Calculated properties

HSE06 run on Eu2Zn3In in Cm finished: volume = 25 Å³/atom
r²SCAN run on La2Rh4AgSn3 in C222, Sb_Sn (8-fold site), site fraction 1/9 finished: substitution energy = -0.3 eV
PBEsol+DMFT run on VFeIrRh in I-4m2, v_Ir^{0}, 32-atom supercell finished: largest lasting moment of a d shell in the paramagnet = 1.790 μB, largest instantaneous moment of a d shell = 2.376 μB
r²SCAN run on rubidium pentafluoroantimonate in Cmcm, Mg_Sb, site fraction 1/4 finished: substitution energy = -1.8 eV
r2SCAN+SOC run on YNb2Al4 in I4/mmm, Ta_Nb, site fraction 1/8 finished: density of states within about 0.4 eV of the Fermi level = 0.537 states/eV per atom
SevenNet-0 (machine-learned potential) run on Ni6MnFe5 in Cm finished: shear modulus (Hill average) = 50.15 GPa, Young's modulus (Hill average) = 133.1 GPa, highest zone-centre vibration of the computed cell = 295.6 cm⁻¹, Poisson's ratio (Hill average) = 0.327, longitudinal speed of sound in a polycrystal = 4.770 km/s, transverse speed of sound in a polycrystal = 2.421 km/s
r2SCAN+SOC run on NpTe in Fm-3m, (110) surface, 8.6 Å film finished: work function = 3.2 eV
OFR2 run on Zr4N5 in I4/m finished: density of states within about 0.2 eV of the Fermi level = 0.198 states/eV per atom